Simulation summary

Formula & Symmetry & Method & Remark & Heat of formation [eV per atom] \\
\hline
AgAlGeSeS3 & P1 & DFT-r2SCAN & - & -0.7 \\
Ti2V3C4 & C2/m & DFT-r2SCAN & - & -0.8 \\
In2SeCl4 & I4/mmm & SCAN+rVV10 & - & -0.7 \\
ordered PbSnSe1.5Te0.5 & Pmmm & DFT-HSE06 & - & -0.5 \\
Zn4Mg2Se4TeS & Cm & DFT-PBEsol & - & -0.8 \\
Ga2AlInAs3Sb & Cm & MS2 & doubtful: it includes the strain energy of another functional's geometry & -0.3 \\
ordered Sc0.4In0.4Ga0.2N & R3m & DFT-r2SCAN & - & -0.8 \\
Sc3AgGa5 & P-62m & DFT-r2SCAN & - & -0.6 \\
Li2InAsS4 & I-42m & DFT-r2SCAN & - & -0.7 \\
Pb4CdS3Se2 & I4mm & optB88-vdW & doubtful: it includes the strain energy of another functional's geometry & -0.6 \\
ordered Sr0.5Ca0.5PdO3 & Amm2 & DFT (LDA) & - & -1.9 \\
Cu2Sn & Fd-3m & DFT-r2SCAN & - & 0.1 \\
Ti3S & R-3c & SevenNet-0 (machine-learned potential) & doubtful: it relaxed to a cell whose proportions differ from the given one's by over 8% & -0.7 \\
ordered In0.5Al0.5P0.25Sb0.75 & P-4m2 & DFT-HSE06 & - & -0.3 \\
SrRuZnH6 & R3m & WC & - & -0.3 \\
CdC2N2Se2 & C2/c & PET-OMat-S (machine-learned potential) & - & 0.2 \\